Computed values

With optPBE-vdW, we obtain for Tl2SBr2Cl4 [I4/mmm] (remark: doubtful: the cell and its end members may not have kept one structure) an energy of mixing ΔE_mix (reference states: Tl2SCl6 and Tl2SBr6, both in space group Fm-3m) of 1.668 meV per atom.